Computed values

At the r2SCAN level, C on Si's site next to N on Si's site in diamond cubic Si in Fd-3m (charge -1, C3v symmetry, atom: the defect's N, with 3 Si as neighbours) shows a largest principal self-force constant with all other atoms frozen of 19.9 eV/Å², an intermediate principal value of the onsite force-constant tensor Φii (all other atoms clamped) of 19.6 eV/Å² and an on-site force constant along the softest direction (all other atoms fixed) of 5.82 eV/Å². At the r2SCAN level, a Si-for-Hf substitution next to a H interstitial defect in m-HfO2 (charge +1, C1 symmetry, atom: the defect's Si, with 4 O as neighbours) shows a largest principal self-force constant with all other atoms frozen of 45.6 eV/Å², an intermediate principal value of the onsite force-constant tensor Φii (all other atoms clamped) of 43.4 eV/Å² and an on-site force constant along the softest direction (all other atoms fixed) of 31.2 eV/Å². According to r2SCAN, a H interstitial defect next to a H interstitial defect in tungstenite (WS2) in P63/mmc, no. 194 (2H polytype, at the measured lattice, charge 0, C2h symmetry, atom: one of the defect's two H, with 1 H as neighbours) has a largest principal self-force constant with all other atoms frozen of 32.6 eV/Å², an intermediate principal value of the onsite force-constant tensor Φii (all other atoms clamped) of 1.33 eV/Å², an on-site force constant along the softest direction (all other atoms fixed) of 0.80 eV/Å² and a H − D isotopic difference in harmonic zero-point vibrational energy (ZPVE) of 59 meV. At the r2SCAN level, an Al-for-Ga substitution next to a N self-interstitial in alpha-GaN (charge -1, C1 symmetry, atom: the defect's Al, with 5 N as neighbours) shows a largest principal self-force constant with all other atoms frozen of 26.9 eV/Å², an intermediate principal value of the onsite force-constant tensor Φii (all other atoms clamped) of 19.9 eV/Å² and an on-site force constant along the softest direction (all other atoms fixed) of 17.8 eV/Å². According to r2SCAN, a C-for-Si substitution next to a S-for-O substitution in quartz (SiO2) in P3221, no. 154 (charge +1, C1 symmetry, atom: the defect's C, with 3 O as neighbours) has a largest principal self-force constant with all other atoms frozen of 73.1 eV/Å², an intermediate principal value of the onsite force-constant tensor Φii (all other atoms clamped) of 70.7 eV/Å² and an on-site force constant along the softest direction (all other atoms fixed) of 13.9 eV/Å². At the r2SCAN level, an O-for-N substitution next to a vacant N site in β-Si3N4 (charge -1, Cs symmetry, atom: the defect's O, with 2 Si as neighbours) shows a largest principal self-force constant with all other atoms frozen of 43.5 eV/Å², an intermediate principal value of the onsite force-constant tensor Φii (all other atoms clamped) of 15.4 eV/Å² and an on-site force constant along the softest direction (all other atoms fixed) of 7.64 eV/Å². According to r2SCAN, C on Si's site next to interstitial C in 4H-SiC in P63mc (4H polytype, charge -1, Cs symmetry, atom: one of the defect's two C, with 3 C as neighbours) has a largest principal self-force constant with all other atoms frozen of 48.3 eV/Å², an intermediate principal value of the onsite force-constant tensor Φii (all other atoms clamped) of 22.4 eV/Å² and an on-site force constant along the softest direction (all other atoms fixed) of 14.2 eV/Å². At the r2SCAN level, C on Al's site next to Mg on Al's site in alpha-Al2O3 in R-3c (charge 0, C1 symmetry, atom: the defect's C, with 3 O as neighbours) shows a largest principal self-force constant with all other atoms frozen of 73.5 eV/Å², an intermediate principal value of the onsite force-constant tensor Φii (all other atoms clamped) of 62.9 eV/Å² and an on-site force constant along the softest direction (all other atoms fixed) of 22.9 eV/Å². According to r2SCAN, C on O's site next to interstitial Ga in β-Ga2O3 in C2/m (charge +1, at a 3-fold site of O and a 4-fold site of Ga, C1 but nearly Cs symmetry, atom: the defect's C, with 4 Ga as neighbours) has a largest principal self-force constant with all other atoms frozen of 35.1 eV/Å², an intermediate principal value of the onsite force-constant tensor Φii (all other atoms clamped) of 23.2 eV/Å² and an on-site force constant along the softest direction (all other atoms fixed) of 21.8 eV/Å². At the r2SCAN level, interstitial H in HfZrO4 in Pc (polar orthorhombic phase, Hf and Zr in alternate (001) planes, charge +1, C1 symmetry, atom: the defect's H, with 1 O, 1 Zr and 1 Hf as neighbours) shows a largest principal self-force constant with all other atoms frozen of 44.5 eV/Å², an intermediate principal value of the onsite force-constant tensor Φii (all other atoms clamped) of 3.28 eV/Å², an on-site force constant along the softest direction (all other atoms fixed) of 2.31 eV/Å² and a H − D isotopic difference in harmonic zero-point vibrational energy (ZPVE) of 92 meV. At the r2SCAN level, a F-for-O substitution next to a N-for-O substitution in c-In2O3 (charge 0, C1 symmetry, atom: the defect's N, with 4 In as neighbours) shows a largest principal self-force constant with all other atoms frozen of 21.1 eV/Å², an intermediate principal value of the onsite force-constant tensor Φii (all other atoms clamped) of 15.8 eV/Å² and an on-site force constant along the softest direction (all other atoms fixed) of 12.7 eV/Å². According to r2SCAN, a C-for-O substitution next to a H interstitial defect in monoclinic ZrO2 in P21/c, no. 14 (charge -1, at a 4-fold site of O, C1 symmetry, atom: the defect's H, with 1 C and 3 Zr as neighbours) (remark: the structure may be metastable in r2SCAN) has a largest principal self-force constant with all other atoms frozen of 30.5 eV/Å², an intermediate principal value of the onsite force-constant tensor Φii (all other atoms clamped) of 3.69 eV/Å², an on-site force constant along the softest direction (all other atoms fixed) of 1.49 eV/Å² and a H − D isotopic difference in harmonic zero-point vibrational energy (ZPVE) of 80 meV. According to r2SCAN, a N-for-O substitution next to a H interstitial defect in InGaZnO4 in P2/m, no. 10 (Ga and Zn ordered in rows, charge 0, Cs symmetry, atom: the defect's H, with 1 N as neighbours) has a largest principal self-force constant with all other atoms frozen of 43.2 eV/Å², an intermediate principal value of the onsite force-constant tensor Φii (all other atoms clamped) of 3.44 eV/Å², an on-site force constant along the softest direction (all other atoms fixed) of 3.10 eV/Å² and a H − D isotopic difference in harmonic zero-point vibrational energy (ZPVE) of 94 meV. According to r2SCAN, an O-for-Se substitution next to a vacant W site in 2H-WSe2 (2H polytype, at the measured lattice, charge 0, Cs symmetry, atom: the defect's O, with 2 W as neighbours) (remark: the ground state's spin is unsure) has a largest principal self-force constant with all other atoms frozen of 20.1 eV/Å², an intermediate principal value of the onsite force-constant tensor Φii (all other atoms clamped) of 11.4 eV/Å² and an on-site force constant along the softest direction (all other atoms fixed) of 5.49 eV/Å². According to r2SCAN, an Al-for-Y substitution next to a Zr-for-Y substitution in cubic Y2O3 in Ia-3, no. 206 (charge -1, C1 symmetry, atom: the defect's Al, with 3 O and 2 Y as neighbours) (remark: the structure may be metastable in r2SCAN) has a largest principal self-force constant with all other atoms frozen of 19.3 eV/Å², an intermediate principal value of the onsite force-constant tensor Φii (all other atoms clamped) of 18.9 eV/Å² and an on-site force constant along the softest direction (all other atoms fixed) of 11.8 eV/Å². According to r2SCAN, a C-for-S substitution next to a H interstitial defect in molybdenite (MoS2) in P63/mmc, no. 194 (2H polytype, at the measured lattice, charge -1, C3v symmetry, atom: the defect's H, with 1 C as neighbours) has a largest principal self-force constant with all other atoms frozen of 32.7 eV/Å², an intermediate principal value of the onsite force-constant tensor Φii (all other atoms clamped) of 2.46 eV/Å², an on-site force constant along the softest direction (all other atoms fixed) of 2.46 eV/Å² and a H − D isotopic difference in harmonic zero-point vibrational energy (ZPVE) of 81 meV. At the r2SCAN level, As on C's site next to interstitial H in C in Fd-3m (charge 0, C3v symmetry, atom: the defect's H, with 1 As and 3 C as neighbours) shows a largest principal self-force constant with all other atoms frozen of 29.0 eV/Å², an intermediate principal value of the onsite force-constant tensor Φii (all other atoms clamped) of 12.6 eV/Å², an on-site force constant along the softest direction (all other atoms fixed) of 12.4 eV/Å² and a H − D isotopic difference in harmonic zero-point vibrational energy (ZPVE) of 117 meV. According to r2SCAN, antisite N on the O sublattice next to a vacant O site in sinoite (Si2N2O) (charge -1, Cs symmetry, atom: the defect's N, with 2 Si as neighbours) (remark: the structure may be metastable in r2SCAN) has a largest principal self-force constant with all other atoms frozen of 69.7 eV/Å², an intermediate principal value of the onsite force-constant tensor Φii (all other atoms clamped) of 12.0 eV/Å² and an on-site force constant along the softest direction (all other atoms fixed) of 4.81 eV/Å².